First-principles data

Formula  Space group  Case  Theory  Remark  Result
monoclinic CaO8P2Sn  #12  -  DFT (r2SCAN)  doubtful  hole mass (harmonic mean over directions) 1.992 m_e
trigonal BaO8TiV2  #164  -  r²SCAN+D3(BJ)  doubtful  hole mass (harmonic mean over directions) 2.160 m_e
monoclinic Ca3O12Sr  #5  -  DFT (r2SCAN)  -  hole mass (harmonic mean over directions) 2.146 m_e; energy of mixing from SrO3 and CaO3 in the Aea2 structure 2.270 meV/atom
trigonal Mg6SSe5  #157  -  PBEsol+D3(BJ)  -  hole mass (harmonic mean over directions) 0.560 m_e
tetragonal Ag2ClI  #122  -  PBEsol+D3(BJ)  doubtful: it relaxed to a cell whose proportions differ from the given one's by over 8%  hole mass (harmonic mean over directions) 0.601 m_e; highest zone-centre vibration of the computed cell 220.2 cm⁻¹
AlGaIn2S3Se  -  freestanding sheet  DFT (PBEsol)  doubtful  hole mass (harmonic mean over directions) 4.452 m_e
monoclinic CdMg2S2Se  #8  -  GLLB-SC  -  hole mass (harmonic mean over directions) 0.516 m_e
monoclinic P2Pt4Sb4Sr  #9  -  TASK  doubtful  hole mass (harmonic mean over directions) 0.454 m_e